{"formula": "Mg2Zn2S3Se", "sg": "P3m1", "case": "under uniaxial strain of +1% in the [11-20] direction", "xc": "LDA", "strain-induced change in total energy [meV per atom]": 0.425, "uniaxial tensile stress (negative in compression) [GPa]": 0.665}